{"formula": "amorphous In-Ga-Zn oxide (In:Ga:Zn = 1:3:2)", "case": "Ga atom (neighbours O at 1.82, 1.83 and 1.84 Å; nearest metal Ga at 2.67 Å; 1.9 Å from the defect) with the most spin in its sphere at an O vacancy (charge +1; the missing O was bonded to 2 Ga and 1 Zn; nearest metals Ga at 1.9 Å, Ga at 1.9 Å, Zn at 2.8 Å, Ga at 3.2 Å and Ga at 3.3 Å)", "xc": "LAK on r2SCAN geometries", "remark": "not checked against measurements; a learned potential made the glass; the isotropic part lacks core polarization; this form is never the stable one in HSE06", "isotropic component of the ⁶⁹Ga hyperfine coupling tensor [MHz]": 1017, "smallest-magnitude principal component of the ⁶⁹Ga HFC tensor [MHz]": 948, "principal ⁶⁹Ga HFCC (middle in magnitude) [MHz]": 951, "principal ⁶⁹Ga HFCC (largest in magnitude) [MHz]": 1153}
{"formula": "In-Ga-Zn oxide (amorphous, 1:3:6 metal atomic ratio)", "case": "Ga atom (neighbours O at 1.88, 1.90 and 1.90 Å; H at 2.13 Å; nearest metal Zn at 2.72 Å; 1.7 Å from the defect) with the most spin in its sphere at an O vacancy holding one H (charge 0; as H on metal; the missing O was bonded to 1 Ga and 2 Zn; nearest metals Ga at 1.7 Å, Zn at 1.8 Å, Zn at 2.2 Å, Zn at 2.6 Å and Ga at 3.2 Å)", "xc": "r²SCAN", "remark": "not checked against measurements; a learned potential made the glass; this method's Ga and In couplings were 30 to 70% too small in two measured radicals; the isotropic part lacks core polarization; this form is never the stable one in HSE06", "isotropic component of the ⁶⁹Ga hyperfine coupling tensor [MHz]": 2286, "smallest-magnitude principal component of the ⁶⁹Ga HFC tensor [MHz]": 2221, "principal ⁶⁹Ga HFCC (middle in magnitude) [MHz]": 2223, "principal ⁶⁹Ga HFCC (largest in magnitude) [MHz]": 2415}
{"formula": "a-InGaO (In:Ga = 1:5)", "case": "Ga atom (neighbours O at 1.83, 1.86, 2.02 and 2.10 Å; nearest metal Ga at 2.97 Å; 3.67 Å from the defect) at an O vacancy (charge +1; the missing O was bonded to 3 Ga; nearest metals Ga at 1.8 Å, Ga at 1.8 Å, Ga at 2.0 Å, Ga at 3.3 Å and Ga at 3.5 Å)", "xc": "HSE06 on r2SCAN geometries", "remark": "not checked against measurements; a learned potential made the glass; this method's Ga and In couplings were 30 to 70% too small in two measured radicals; the isotropic part lacks core polarization; this form is never the stable one in HSE06", "isotropic component of the ⁶⁹Ga hyperfine coupling tensor [MHz]": 171, "smallest-magnitude principal component of the ⁶⁹Ga HFC tensor [MHz]": 166, "principal ⁶⁹Ga HFCC (middle in magnitude) [MHz]": 166, "principal ⁶⁹Ga HFCC (largest in magnitude) [MHz]": 181}
{"formula": "In-Ga-Zn oxide (amorphous, 2:1:1 metal atomic ratio)", "case": "Ga atom (neighbours O at 1.87, 1.92, 1.96 and 2.07 Å; nearest metal Zn at 2.94 Å; 1.86 Å from the defect) with the most spin in its sphere at an O vacancy (charge +1; the missing O was bonded to 1 In, 2 Ga and 1 Zn; nearest metals Ga at 1.8 Å, Ga at 1.9 Å, In at 2.2 Å, Zn at 2.2 Å and In at 3.7 Å)", "xc": "r²SCAN", "remark": "not checked against measurements; a learned potential made the glass; this method's Ga and In couplings were 30 to 70% too small in two measured radicals; the isotropic part lacks core polarization; this form is never the stable one in HSE06", "isotropic component of the ⁶⁹Ga hyperfine coupling tensor [MHz]": 617, "smallest-magnitude principal component of the ⁶⁹Ga HFC tensor [MHz]": 582, "principal ⁶⁹Ga HFCC (middle in magnitude) [MHz]": 585, "principal ⁶⁹Ga HFCC (largest in magnitude) [MHz]": 684}
{"formula": "a-GaZnO (Ga:Zn = 5:1)", "case": "Ga atom (neighbours O at 1.80, 1.88 and 1.88 Å; nearest metal Ga at 2.67 Å; 1.84 Å from the defect) with the most spin in its sphere at an O vacancy holding one H (charge 0; as H on metal; the missing O was bonded to 3 Ga; nearest metals Ga at 1.5 Å, Ga at 1.8 Å, Ga at 2.1 Å, Ga at 3.2 Å and Ga at 3.7 Å)", "xc": "LAK on r2SCAN geometries", "remark": "not checked against measurements; a learned potential made the glass; the isotropic part lacks core polarization; this form is never the stable one in HSE06", "isotropic component of the ⁶⁹Ga hyperfine coupling tensor [MHz]": 1651, "smallest-magnitude principal component of the ⁶⁹Ga HFC tensor [MHz]": 1575, "principal ⁶⁹Ga HFCC (middle in magnitude) [MHz]": 1576, "principal ⁶⁹Ga HFCC (largest in magnitude) [MHz]": 1803}
{"formula": "a-Ga2O3", "case": "Ga atom (neighbours O at 1.88, 1.88, 1.96 and 2.34 Å; H at 1.55 Å; nearest metal Ga at 2.99 Å; 1.55 Å from the defect) at an O vacancy holding one H (charge 0; as H on metal; the missing O was bonded to 3 Ga; nearest metals Ga at 1.7 Å, Ga at 1.9 Å, Ga at 2.5 Å, Ga at 3.3 Å and Ga at 3.3 Å)", "xc": "LAK on r2SCAN geometries", "remark": "not checked against measurements; a learned potential made the glass; the isotropic part lacks core polarization; this form is never the stable one in HSE06", "isotropic component of the ⁶⁹Ga hyperfine coupling tensor [MHz]": 340, "smallest-magnitude principal component of the ⁶⁹Ga HFC tensor [MHz]": 324, "principal ⁶⁹Ga HFCC (middle in magnitude) [MHz]": 326, "principal ⁶⁹Ga HFCC (largest in magnitude) [MHz]": 370}
{"formula": "a-GaZnO (Ga:Zn = 1:1)", "case": "Ga atom (neighbours O at 1.84, 1.84, 1.86 and 1.89 Å; nearest metal Ga at 3.04 Å; 4.73 Å from the defect) at an O vacancy (charge +1; the missing O was bonded to 2 Ga and 1 Zn; nearest metals Ga at 1.9 Å, Ga at 1.9 Å, Ga at 3.5 Å, Ga at 3.6 Å and Zn at 3.6 Å)", "xc": "LAK on r2SCAN geometries", "remark": "not checked against measurements; a learned potential made the glass; the structure isn't a minimum in HSE06; the isotropic part lacks core polarization; this form is never the stable one in HSE06", "isotropic component of the ⁶⁹Ga hyperfine coupling tensor [MHz]": 49.3, "smallest-magnitude principal component of the ⁶⁹Ga HFC tensor [MHz]": 45.6, "principal ⁶⁹Ga HFCC (middle in magnitude) [MHz]": 45.7, "principal ⁶⁹Ga HFCC (largest in magnitude) [MHz]": 56.6}
{"formula": "a-InGaZnO4", "case": "Ga atom (neighbours O at 1.84, 1.84 and 1.88 Å; nearest metal Zn at 2.93 Å; 1.91 Å from the defect) with the most spin in its sphere at an O vacancy (charge +1; the missing O was bonded to 1 In, 1 Ga and 2 Zn; nearest metals Ga at 1.9 Å, Zn at 2.3 Å, In at 2.4 Å, Zn at 2.4 Å and In at 3.6 Å)", "xc": "LAK on r2SCAN geometries", "remark": "not checked against measurements; a learned potential made the glass; it may ionize in a larger cell; the isotropic part lacks core polarization; this form is never the stable one in HSE06", "isotropic component of the ⁶⁹Ga hyperfine coupling tensor [MHz]": 2521, "smallest-magnitude principal component of the ⁶⁹Ga HFC tensor [MHz]": 2446, "principal ⁶⁹Ga HFCC (middle in magnitude) [MHz]": 2446, "principal ⁶⁹Ga HFCC (largest in magnitude) [MHz]": 2671}
{"formula": "a-GaZnO (Ga:Zn = 2:1)", "case": "Ga atom (neighbours O at 1.83, 1.88, 2.03 and 2.03 Å; H at 1.72 Å; nearest metal Ga at 2.84 Å; 1.72 Å from the defect) at an O vacancy holding one H (charge 0; as H on metal; the missing O was bonded to 3 Ga; nearest metals Ga at 1.7 Å, Ga at 1.9 Å, Ga at 2.2 Å, Zn at 3.1 Å and Ga at 3.1 Å)", "xc": "r²SCAN", "remark": "not checked against measurements; a learned potential made the glass; this method's Ga and In couplings were 30 to 70% too small in two measured radicals; the isotropic part lacks core polarization; this form is never the stable one in HSE06", "isotropic component of the ⁶⁹Ga hyperfine coupling tensor [MHz]": 444, "smallest-magnitude principal component of the ⁶⁹Ga HFC tensor [MHz]": 418, "principal ⁶⁹Ga HFCC (middle in magnitude) [MHz]": 418, "principal ⁶⁹Ga HFCC (largest in magnitude) [MHz]": 494}
{"formula": "amorphous In-Ga-Zn oxide (In:Ga:Zn = 1:1:2)", "case": "Ga atom (neighbours O at 1.81, 1.85, 1.88 and 1.94 Å; nearest metal Zn at 2.82 Å; 2.52 Å from the defect) at interstitial H (charge 0; as H on metal; nearest metals Zn at 1.8 Å, Zn at 1.8 Å, Ga at 2.5 Å, Zn at 2.9 Å and Zn at 3.0 Å)", "xc": "HSE06 on r2SCAN geometries", "remark": "a learned potential made the glass; the structure isn't a minimum in HSE06; this method's Ga and In couplings were 30 to 70% too small in two measured radicals; the isotropic part lacks core polarization; this form is never the stable one in HSE06", "isotropic component of the ⁶⁹Ga hyperfine coupling tensor [MHz]": -46.3, "smallest-magnitude principal component of the ⁶⁹Ga HFC tensor [MHz]": -44.7, "principal ⁶⁹Ga HFCC (middle in magnitude) [MHz]": -45.5, "principal ⁶⁹Ga HFCC (largest in magnitude) [MHz]": -48.7}
{"formula": "In-Ga-Zn oxide (amorphous, 1:4:1 metal atomic ratio)", "case": "Ga atom (neighbours O at 1.86, 1.88 and 1.89 Å; nearest metal Zn at 2.90 Å; 4.66 Å from the defect) with the most spin in its sphere at an O vacancy holding one H (charge 0; as H on metal; the missing O was bonded to 1 In and 3 Ga; nearest metals Ga at 1.8 Å, Ga at 2.0 Å, Ga at 2.4 Å, In at 2.5 Å and Ga at 3.3 Å)", "xc": "LAK on r2SCAN geometries", "remark": "not checked against measurements; a learned potential made the glass; the isotropic part lacks core polarization; this form is never the stable one in HSE06", "isotropic component of the ⁶⁹Ga hyperfine coupling tensor [MHz]": 2452, "smallest-magnitude principal component of the ⁶⁹Ga HFC tensor [MHz]": 2374, "principal ⁶⁹Ga HFCC (middle in magnitude) [MHz]": 2376, "principal ⁶⁹Ga HFCC (largest in magnitude) [MHz]": 2606}
{"formula": "In-Ga-Zn oxide (amorphous, 2:3:1 metal atomic ratio)", "case": "Ga atom (neighbours O at 1.80, 1.85, 1.90 and 1.92 Å; nearest metal Ga at 2.65 Å; 1.84 Å from the defect) at an O vacancy (charge +1; the missing O was bonded to 2 Ga and 1 Zn; nearest metals Ga at 1.8 Å, Zn at 2.1 Å, Ga at 2.2 Å, Zn at 2.8 Å and Ga at 3.2 Å)", "xc": "r²SCAN", "remark": "not checked against measurements; a learned potential made the glass; it may ionize in a larger cell; this method's Ga and In couplings were 30 to 70% too small in two measured radicals; the isotropic part lacks core polarization; this form is never the stable one in HSE06", "isotropic component of the ⁶⁹Ga hyperfine coupling tensor [MHz]": 82.5, "smallest-magnitude principal component of the ⁶⁹Ga HFC tensor [MHz]": 78.2, "principal ⁶⁹Ga HFCC (middle in magnitude) [MHz]": 79.2, "principal ⁶⁹Ga HFCC (largest in magnitude) [MHz]": 90.1}